Computed values

1. Sc3ZnC (Cmcm): PBEsol Debye characteristic temperature from elastic data 409.4 K
2. Ta3IrRu3Al (I4mm): PET-OMat-S (machine-learned potential) Debye characteristic temperature from elastic data 305.2 K
3. IrRh4Cu2 (Imm2): PET-OMAD-S (machine-learned potential) Debye characteristic temperature from elastic data 422.1 K
4. ordered Mg0.2Cd0.6Zn0.2Te (R3m): PBEsol Debye characteristic temperature from elastic data 171.3 K
5. Sc2PN (P4/mmm): PET-OMat-S (machine-learned potential) Debye characteristic temperature from elastic data 612.4 K
6. ordered Rb0.5K0.5PtO2 (Amm2): PBEsol Debye characteristic temperature from elastic data 182.7 K
7. La2Fe2CSi2 (C2/m): PBEsol Debye characteristic temperature from elastic data 373.2 K
8. ordered Tl2In1.5Ga0.5C3 (Pm): PET-MAD-S 1.6 (machine-learned potential) Debye characteristic temperature from elastic data 254.6 K
9. PdPt5NiSn (Pmmm): SevenNet-0 (machine-learned potential) Debye characteristic temperature from elastic data 218.5 K
10. ZrCuGa (Pnma): PBEsol Debye characteristic temperature from elastic data 403.0 K
11. Sn3Ge4 (C2/m): MACE-MPA-0 (machine-learned potential) Debye characteristic temperature from elastic data 199.8 K
12. BaIn4Sb2 (C2/m): PBEsol Debye characteristic temperature from elastic data 151.6 K
13. TlHgInBr5Cl (P1): r²SCAN Debye characteristic temperature from elastic data 91.10 K
14. CsRb2Ag3As2 (R-3m): PET-MAD-S 1.6+D3(BJ) (machine-learned potential) Debye characteristic temperature from elastic data 155.3 K
15. ordered CsRb0.5KLi0.5Bi (R3m): r²SCAN Debye characteristic temperature from elastic data 113.4 K
16. Rb2NiCl5 (I4mm): PBEsol Debye characteristic temperature from elastic data 165.3 K